Computed values

| formula | symmetry | theory | E_f [eV per atom] |
|---|---|---|---|
| hexagonal BaSn5 | P6/mmm | PBEsol | -0.36 |